Calculated properties

Within harmonic transition-state theory on RPBE//rev-vdW-DF2, SiH₃SiH₂(ads) → SiH₃(ads) + SiH₂(ads) on IrSi(011) with Si termination, axes b < a < c (remark: further bonds break past the saddle) is found to have a log10 kb (s⁻¹ per site, unit coverages) at 300 °C of 1.4.